Simulation summary

Formula  Space group  Theory  Atomic volume [Å³ per atom]
InSnCl<sub>3</sub>  R-3, rhombohedral  rev-vdW-DF2  30.9